Q: What does HSE06 give for a complex of a substitutional Au dopant and a H interstitial in silicon (charge +1, spin 1/2, about C1 symmetry, nucleus: Si with 4 Si at 2.34 to 2.36 Å, 6.05 Å from the atom with the most spin) (remark: the isotropic part lacks core polarization)?
A: The isotropic ²⁹Si hyperfine coupling a is -15.7 MHz and the axial ²⁹Si hyperfine coupling b (A∥ = a + 2b) is -4.81 MHz.

Task: estimate the r2SCAN on HSE06 geometries result for a Cl substitutional on C in 4H-silicon carbide in P6_3mc (4H polytype, charge +2, spin 1/2, on the hexagonal site of C, about Cs symmetry, nucleus: Si with 4 C at 1.88 to 1.90 Å and 1 Si at 2.62 Å, 2.62 Å from the atom with the most spin, mean of 2 alike) (remark: the isotropic part lacks core polarization).
Answer: isotropic ²⁹Si hyperfine coupling a -22.2 MHz and axial ²⁹Si hyperfine coupling b (A∥ = a + 2b) -0.92 MHz